Calculated properties

MoW3Rh8 (space group P-1) by MACE-MPA-0 (machine-learned potential) => energy per atom referenced to the Cm atomic arrangement 0.270 meV/atom
Sc₄Ba₃O₉ (space group R-3), -3% (0001) biaxial strain by HSE06 => calculated lowest direct band-gap energy E_dir 5.208 eV